{"formula": "Al6P2As3Sb", "sg": "Cm", "case": "under uniaxial strain of +0.8% in the [001] direction", "xc": "DFT (PBE)", "longest distance from P to its first shell of neighbours [Å]": 2.429, "mean transverse strain [%]": -0.149}
{"formula": "In5Al2PAs6", "sg": "Imm2", "case": "biaxial ε∥ = -1.5%, (001) plane", "xc": "DFT (PBEsol)", "longest distance from P to its first shell of neighbours [Å]": 2.545, "strain normal to the (001) plane [%]": 1.637}
{"formula": "ordered Ta0.5Nb0.5P", "sg": "Imm2", "case": "under uniaxial strain of -1% in the [010] direction", "xc": "DFT (PBEsol)", "longest distance from P to its first shell of neighbours [Å]": 2.518, "mean transverse strain [%]": 0.321}
{"formula": "Ga2AlPAs2", "sg": "Imm2", "case": "under uniaxial strain of +1.2% in the [001] direction", "xc": "DFT (PBE)", "longest distance from P to its first shell of neighbours [Å]": 2.408, "mean transverse strain [%]": -0.358}
{"formula": "GaPN2O", "sg": "Cm", "case": "biaxial ε∥ = -3%, (001) plane", "xc": "DFT (PBEsol)", "longest distance from P to its first shell of neighbours [Å]": 1.643, "strain normal to the (001) plane [%]": 1.070}
{"formula": "TaReMo2P4", "sg": "Pmm2", "case": "biaxial ε∥ = +2%, (001) plane", "xc": "DFT (PBE)", "longest distance from P to its first shell of neighbours [Å]": 2.530, "strain normal to the (001) plane [%]": -1.844}
{"formula": "InAl3P4", "sg": "Pm", "case": "at 0.5 GPa", "xc": "DFT (PBEsol)", "longest distance from P to its first shell of neighbours [Å]": 2.529, "change in volume [%]": -0.605}
{"formula": "Zn3PBi", "sg": "Pmm2", "case": "biaxial ε∥ = +0.8%, (001) plane", "xc": "DFT (PBEsol)", "longest distance from P to its first shell of neighbours [Å]": 2.496, "strain normal to the (001) plane [%]": -1.050}
{"formula": "ordered GaP0.875Sb0.125", "sg": "Cm", "case": "under uniaxial strain of +4.5% in the [010] direction", "xc": "DFT (PBE)", "longest distance from P to its first shell of neighbours [Å]": 2.467, "mean transverse strain [%]": -0.921}
{"formula": "ordered In0.75Ga0.25P0.5As0.5", "sg": "Cm", "case": "biaxial ε∥ = +4.5%, (001) plane", "xc": "DFT (PBEsol)", "longest distance from P to its first shell of neighbours [Å]": 2.621, "strain normal to the (001) plane [%]": -3.887}
{"formula": "Ba2Fe4P3Br3", "sg": "Amm2", "case": "under uniaxial strain of +1.5% in the [100] direction", "xc": "DFT (PBEsol)", "longest distance from P to its first shell of neighbours [Å]": 2.302, "mean transverse strain [%]": -0.576}
{"formula": "Sc3RuIr2P3", "sg": "Amm2", "case": "biaxial ε∥ = -1%, (010) plane", "xc": "DFT (PBEsol)", "longest distance from P to its first shell of neighbours [Å]": 2.694, "strain normal to the (010) plane [%]": 0.725}